At the linear response in r²SCAN level, Sc3MgRu2 [P4/mmm] shows an electron-phonon coupling λ of 0.24.

At the HSEsol level, Cs5Te3 [I4/m, #87] (remark: without LO-TO splitting) shows a highest zone-center phonon frequency of 180 cm⁻¹.

At the r²SCAN+rVV10 level, the (021) La3SnS6 surface [Cmc21, #36] shows a surface energy of 0.6 J/m².

According to r²SCAN+U with the gap of HSE06, with independent particles, terbium orthoferrite [Pnma, #62] has a film's extinction coefficient k at 365 nm of 0.00 and a film's refractive index n at 365 nm of 2.51.